First-principles data

* diamond cubic silicon, substitutional platinum impurity adjacent to an interstitial oxygen atom, M_tot = 1 μ_B at q = +1, M_tot = 0 μ_B at q = 0: HISS (remark: such barriers missed their lab check, and real ones can be far lower) Marcus barrier for electron capture in charge state +1 2.01 eV, hole capture barrier from Marcus theory (initial charge state 0) 0.00 eV
* ZrSiO4 (I41/amd), P on Si's site, net spin 1 μB at charge -2 and 0 μB at charge -3, in a metastable form at charge -3: r²SCAN (remark: one charge is never the lowest (negative U); one charge would lose its carrier to a band; from an extrapolated curve; such barriers missed their lab check, and real ones can be far lower) Marcus barrier for electron capture in charge state -2 0.31 eV
* alpha-quartz silica (#154), phosphorus incorporated on the silicon sublattice adjacent to a silicon monovacancy, M_tot = 2 μ_B at q = +1, M_tot = 1 μ_B at q = 0: HSE (remark: one vibration describes it poorly; such barriers missed their lab check, and real ones can be far lower) Marcus barrier for electron capture in charge state +1 0.28 eV, classical activation energy for hole capture at charge 0, from the CC diagram 0.03 eV, hole capture barrier from Marcus theory (initial charge state 0) 0.06 eV
* monoclinic hafnium oxide, aluminum incorporated on the hafnium sublattice adjacent to aluminum incorporated on the hafnium sublattice, total magnetic moment 0 μB for q = 0 and 1 μB for q = -1, metastable configuration at q = -1: r²SCAN (remark: one charge is never the lowest (negative U); the host also self-traps holes; from an extrapolated curve; such barriers missed their lab check, and real ones can be far lower) hole capture barrier from Marcus theory (initial charge state -1) 0.23 eV
* zinc-blende GaAs (F-43m), As on Ga's site next to a vacancy of Ga, net spin 1 μB at charge 0 and 0 μB at charge -1: HISS (remark: the carrier changes its orbital on the way; such barriers missed their lab check, and real ones can be far lower) Marcus barrier for electron capture in charge state 0 0.75 eV, hole capture barrier from Marcus theory (initial charge state -1) 0.04 eV
* hexagonal lanthanum oxide (#164), titanium incorporated on the lanthanum sublattice, total magnetic moment 1 μB for q = 0 and 0 μB for q = -1, metastable configuration at q = 0: r²SCAN (remark: the spin is unsure; one vibration describes it poorly; from an extrapolated curve; such barriers missed their lab check, and real ones can be far lower) Marcus barrier for electron capture in charge state 0 0.10 eV
* beta-gallium oxide (#12), sodium incorporated on the gallium sublattice, Ga site type: 6 × O at mean 2.00 Å, spin polarization 1 μB at q = -1 and 0 μB at q = -2: HSE (remark: the carrier changes its orbital on the way; the host also self-traps holes; such barriers missed their lab check, and real ones can be far lower) hole capture barrier from Marcus theory (initial charge state -2) 0.02 eV
* HfZrO4 (Pc), Ta on Hf's site, net spin 0 μB at charge +1 and 1 μB at charge 0: DD-r2SCAN (remark: the carrier changes its orbital on the way; such barriers missed their lab check, and real ones can be far lower) Marcus barrier for electron capture in charge state +1 0.04 eV
* zincblende aluminum arsenide (#216), aluminum monovacancy, M_tot = 3 μ_B at q = 0, M_tot = 2 μ_B at q = -1: HSE (remark: the spin is unsure; the carrier changes its orbital on the way; such barriers missed their lab check, and real ones can be far lower) Marcus barrier for electron capture in charge state 0 1.03 eV, hole capture barrier from Marcus theory (initial charge state -1) 0.18 eV
* sinoite (disilicon dinitride oxide), phosphorus incorporated on the silicon sublattice, M_tot = 0 μ_B at q = -1, M_tot = 1 μ_B at q = -2: r²SCAN (remark: it has rearranged away from the named sites; one charge is never the lowest (negative U); from an extrapolated curve; such barriers missed their lab check, and real ones can be far lower) Marcus barrier for electron capture in charge state -1 0.51 eV
* monoclinic zirconia, interstitial carbon atom, total magnetic moment 0 μB for q = 0 and 1 μB for q = -1, metastable configuration at q = 0: HSE (remark: one charge is never the lowest (negative U); such barriers missed their lab check, and real ones can be far lower) Marcus barrier for electron capture in charge state 0 0.00 eV
* α-alumina (#167), carbon incorporated on the aluminum sublattice, total magnetic moment 0 μB for q = -1 and 1 μB for q = -2, metastable configuration at q = -1: HISS (remark: it has rearranged away from the named sites; one charge is never the lowest (negative U); one vibration describes it poorly; other motions may carry the capture; such barriers missed their lab check, and real ones can be far lower) Marcus barrier for electron capture in charge state -1 0.02 eV